First-principles data

Q: What does hybrid DFT (HSE06) give for a (110) slab of Ge$_{3}$Si$_{3}$VW$_{2}$ in I4mm, tetragonal (film 4.6 angstroms in thickness) (remark: doubtful: it includes the strain energy of another functional's geometry)?
A: The E$_{surf}$ is 2.0 J m⁻².